Calculated properties

* Co2HfSi2 [I4/mmm], (100) surface, 3.7 Å film: PBE density of states N(E) averaged over approximately E_F ± 0.2 eV 0.826 states/eV per atom